crystal; system; method; kinetic energy of MgF along the surface normal at t = 6.94 fs [eV]; kinetic energy of MgF along the surface normal at t = 14.3 fs [eV]; kinetic energy of MgF along the surface normal at t = 21.82 fs [eV]; kinetic energy of MgF along the surface normal at t = 29.54 fs [eV]; kinetic energy of MgF along the surface normal at t = 37.98 fs [eV]; kinetic energy of MgF along the surface normal at t = 47.43 fs [eV]
fluorinated MgO(111), with 13.1 bridging F per nm²; recoil ejection of MgF from the surface, kick along the outward normal to the group MgF as a whole with ligands that it shared with its neighbours, which has 3 Mg-O, 2 Mg-F and 2 F-Mg bonds to the surface and whose Mg lies 0.96 Å below the highest atom, 0.91 nm² cell at 0 K, one trajectory after a recoil of 14.01 eV; r²SCAN molecular dynamics; 12.55; 10.62; 9.54; 8.53; 7.42; 6.19